Task: estimate the r2SCAN+rVV10 result for HoInTe₂ (R3̄m, no. 166).
Answer: onset of interband transitions 1.68 eV, opaque-surface solar absorptance α_sol 64 %, luminous transmittance T_lum for a 10 nm thin film 44 %, width of the hyperbolic region 0.00 eV and average interband dielectric loss factor ε″ over the 800–2500 nm band 0.04

Task: estimate the DFT (r2SCAN) result for Ca₂MgPt₂Ga₃ (Cm, no. 8).
Answer: average volume per atom 19.9 Å3/atom

Task: estimate the r2SCAN+U result for BaInCr₂O₈ (P3̄, no. 147).
Answer: average partial charge on barium by Bader partitioning 1.69 e, average partial charge on indium by Bader partitioning 2.08 e, average partial charge on chromium by Bader partitioning 2.15 e and average partial charge on oxygen by Bader partitioning -1.01 e

Task: estimate the DFT (r2SCAN) result for Ba₂YbSbO₆ (Fm3̄m, no. 225).
Answer: effective density of states for holes at T = 300 K 2.4e+20 per cm³, spacing between the uppermost valence band and the next one of like spin 0.06 eV and energy offset to the valence-band maximum of the other spin channel 0.48 eV

Q: What does r2SCAN+rVV10 give for CsTl₂LaI₆ (R3, no. 146)?
A: The energy above the convex hull is 76 meV/atom, the cohesion energy is 3.15 eV per atom, the crystal density is 4.82 g/cc and the heat of formation with spin-orbit effects included is -1.259 eV per atom.

Q: What does r2SCAN + SOC give for Ca₇SeCl₁₂ (R3̄, no. 148)?
A: The Eg (r2SCAN+SOC) is 4.89 eV.

Q: What does DFT (r2SCAN) give for Fe₂NiPt₄Cu (P4mm, no. 99)?
A: The occupation n_3d per Cu atom is 9.7 and the centre of gravity of the occupied Cu 3d states with respect to the Fermi energy is -2.45 eV.

Task: estimate the r2SCAN+rVV10 result for RhIn₆Sb₂ (P6̄2m, no. 189).
Answer: real part ε1 of the complex permittivity for 633 nm light -16 and absorptive part ε2 of the complex permittivity for 633 nm light 30

Task: estimate the DFT (r2SCAN) result for PdCu₃Zn₄ (P4/mmm, no. 123).
Answer: occupation n_4d per Pd atom 9.6, centre of gravity of the occupied Pd 4d states with respect to the Fermi energy -3.49 eV, occupation n_3d per Cu atom 9.8, centre of gravity of the occupied Cu 3d states with respect to the Fermi energy -3.32 eV, occupation n_3d per Zn atom 10 and centre of gravity of the occupied Zn 3d states with respect to the Fermi energy -7.65 eV

Q: What does hybrid DFT (HSE06) give for LiBiCu₂F₈ (I422, no. 97)?
A: The calculated direct band gap is 4.94 eV and the calculated SOC-corrected band gap is 4.77 eV.

Task: estimate the r2SCAN+U+rVV10 result for MnH10C8O12 (P-1).
Answer: shear modulus 16.6 GPa, Young modulus 42.5 GPa, Poisson's ratio (μ) 0.28, crystal density 2.06 g/cc, bulk modulus 22.5 GPa and elastic anisotropy index Aᵁ 5.4

Task: estimate the r2SCAN+rVV10 result for Sr₄Ga₂Bi₅ (P2/m, no. 10).
Answer: centre of gravity of the occupied Bi 6p states with respect to the Fermi energy -2.26 eV